DFT results

* Mg₃S₂Se (space group I4̄m2): PBE+D3(BJ) cell volume per atom 24 A^3/atom
* ReSTe (space group F-43m): DFT-HSE06 computed lowest direct bandgap 1.126 eV
* Li2PNbS6 (space group R3), +1% uniaxial strain along [1-100]: optB88-vdW electron effective mass 1.36 m_0
* Rb₂Zn₃N₂Te (space group P6/mmm): DFT (LDA) cell volume per atom 26 A^3/atom
* fcc Cu: DFT-PBEsol compression modulus 170 GPa; vs expt.: bulk modulus 131 GPa
* VSnS₄ (space group P2/m), -1.6% strain applied along the [001] axis: PBE+D3(BJ) computed energy band gap 0.0 eV
* cubic LuCu₅, +1% equibiaxial strain in (001): PET-OMAD-S (machine-learned potential) cell volume per atom 14 A^3/atom
* Ag₃Zn₃CdSn (space group Pmm2): DFT-PBEsol longest Sn bond length in the first coordination shell 3.343 Å
* Ba₂ScTaO₆ (space group Pmm2), -3% strain applied along the [100] axis: rSCAN (remark: doubtful) hole effective mass (harmonic mean over directions) 1.642 m_0
* Cd₃SSeTe (space group P3m1): SevenNet-0 (machine-learned potential) cell volume per atom 31 A^3/atom
* Si₄GeC₃ (space group Cm): PBEsol+D3(BJ) computed energy band gap 0.0 eV
* antifluorite Li₂Se: GW (G0W0@PBE) computed lowest direct bandgap 5.129 eV
* NbSiC2 (space group P3m1): DFT-PBE (remark: doubtful: it includes the strain energy of another functional's geometry) formation energy per atom 0.0 eV/atom
* InAl₂GaPAs₃ (space group Pm), (001) biaxial strain, ε∥ = +1.5%, ε⊥ = 0: DFT-PBEsol total energy per atom referenced to zero strain 4.698 meV/atom
* TiSi₃C₄ (space group R3m): GFN1-xTB (tight binding) (remark: without LO-TO splitting) highest phonon wavenumber at q = 0 (without LO–TO splitting) 791 1/cm
* In₂GaP₃ (space group Imm2): DFT-HSE06 computed lowest direct bandgap 1.527 eV
* Cd₃Zn₃STe₅ (space group Cm): Stillinger-Weber (force field) lowest zone-centre optic mode frequency (negative when imaginary) 48.91 1/cm
* Pd (space group Fd3̄m): CHGNet 0.3.0 (machine-learned potential) lowest zone-centre optic mode frequency (negative when imaginary) -67.82 1/cm
* TiAl₃O₆ (space group R3): MACE-MPA-0 (machine-learned potential) elastic modulus C44 99.53 GPa, Poisson's ratio (Voigt–Reuss–Hill average) 0.280, isotropic aggregate VP 9.441 km/s, polycrystalline transverse sound velocity 5.218 km/s, Debye temperature from elastic wave velocities 827.0 K
* CaZn₉Co₂ (space group P6/mmm): PET-OMat-S (machine-learned potential) (remark: doubtful: it relaxed to a cell whose proportions differ from the given one's by over 8%) arithmetic mean of the Voigt and Reuss shear moduli 23.84 GPa, VRH Young's modulus 62.07 GPa, elastic modulus C11 128.2 GPa, elastic modulus C12 61.18 GPa, elastic modulus C13 50.91 GPa, elastic modulus C33 39.44 GPa
* PbAl₂TiO₆ (space group P4/mmm), P = 2.5 GPa: DFT-PBE (remark: doubtful) electron effective mass 1.17 m_0
* Zr₃Te₄ (space group R3̄m): DFT-PBE N(E) within ~0.2 eV of EF 0.742 states/eV per atom
* NaZn2Ge2 (space group I4/mmm), +2% uniaxial strain along [001]: DFT-PBEsol (remark: without LO-TO splitting) highest phonon wavenumber at q = 0 (without LO–TO splitting) 239 1/cm
* Sr₂ZrSnS₆ (space group P3̄m1), P = 4.5 GPa: DFT-HSE06 computed lowest direct bandgap 0.976 eV
* B₂NP (space group P4̄m2): DFT-PBEsol Debye temperature from elastic wave velocities 1304 K
* PbCdS₂ (space group Pmn2₁): DFT-r2SCAN (remark: doubtful: it includes the strain energy of another functional's geometry) formation energy per atom -0.6 eV/atom
* LaPd5 (space group P6/mmm), +1.5% biaxial strain in the (0001) plane: DFT-PBE (remark: doubtful) total energy per atom referenced to zero strain 5.304 meV/atom
* TaVW2 (space group Pmmm), on the lattice of TaTiW2: vdW-DF N(E) within ~0.2 eV of EF 1.010 states/eV per atom, avg. Fermi velocity vF 4.587 10⁵ m/s
* AlBNAs (space group Pmm2): DFT-PBEsol (remark: without LO-TO splitting) highest phonon wavenumber at q = 0 (without LO–TO splitting) 872 1/cm
* Ca₃SnSe₄ (space group Pmmm): DFT-PBEsol (remark: without LO-TO splitting) highest phonon wavenumber at q = 0 (without LO–TO splitting) 217 1/cm
* 21R-SiC (space group R3m), +1% equibiaxial strain in (112̄0): PET-OMAD-S+D3(BJ) (machine-learned potential) total energy per atom referenced to zero strain 3.351 meV/atom, mean in-plane normal stress in the tension-positive convention 5.206 GPa
* Ni₆InAs (space group P4/mmm), -1.2% equibiaxial strain in (100): DFT-PBEsol lattice constant c 7.112 Å, calculated density 9.664 g/cc, mean NN distance 2.473 Å, distance from indium to the closest atom in its first coordination shell 2.559 Å, longest In bond length in the first coordination shell 2.622 Å, out-of-plane strain normal to (100) 1.480 %